Computed values

| Crystal | Space group | Theory | Effective electron mass at 17° to the a direction [m0] | Electron effective mass perpendicular to that direction [m0] |
|---|---|---|---|---|
| SrSi(PO$_{4}$)$_{2}$ | C2/m | r²SCAN | 0.56 | 0.50 |